Calculated properties

formula  space group  case  functional  remark  electron effective mass [mₑ]  experiment
BAlN2  #29  +3% biaxial (001) strain at constant perpendicular cell length  TPSS  -  0.65  -
Ag2KPO4  #121  -  r2SCAN  -  0.42  -
BiAg3Rb2KSb  #160  -  optB88-vdW  -  0.27  -
InAl4Sb4As  I-4  -  r2SCAN  -  0.30  -
Al2Sc3N5  #119  lattice parameters set to Sc3Ga2N5 values  MGGAC  -  0.91  -
C6H4N2Se  P21/c  at 1.5 GPa  LDA  doubtful  2.56  -
Ga5C3N  P63mc  -  BEEF-vdW  doubtful: the gap is so narrow that the bands may be inverted  0.10  -
MgBeMn2Te4  Cm  +3% uniaxial strain along [010]  HSE06  -  0.72  -
C3H6Cl6Si3  #2  under 1 GPa  HSE06+D3(BJ)  doubtful: the cell isn't fully relaxed  2.20  -
scheelite-type VLuO4  -  [100] axis strained uniaxially by +0.8%  r2SCAN  -  2.26  -
TiO2  P6222  -  PBEsol  -  1.15  TiO2 (anatase, I41/amd): electron mass = 1 m_e (single crystal)
Ga2ZnSe4  #227  -  AM05  -  0.04  -
Sb2S2Se  #166  -  rev-vdW-DF2  -  0.16  -
In4AsP3S8Se8  C2  -  r2SCAN  -  1.21  -
Si3GeS8  I-42m  -  TASK  -  0.58  -
AlAgS2  #33  -  HSE12s  -  0.24  -
Cd4MnS4Se  I-4  spins ferromagnetic  PBEsol  -  0.07  -
Ba2SrTi3O9  Cm  +1.5% shear strain between [001] and [100]  r2SCAN  -  0.81  -
C28H14O6  #14  under 8 GPa  r2SCAN+D3(BJ)  -  1.57  -
Hg3Mg2BaO6  #12  -  PBEsol  doubtful  0.43  -
Kr  #225  under 4 GPa  MS1  -  0.40  Kr (solid, Fm-3m) at ambient pressure: electron mass = 0.5 m_e (from Wannier series of methyl iodide impurity, impurity absorption spectra)
TeO2  Ima2  -  HSE06+D3  -  0.53  -
Zn3In2Se6  R3  +2.25% uniaxial strain along [11-20]  r2SCAN  -  0.14  -
MgLi2C2O6  #148  -  rSCAN  -  1.82  -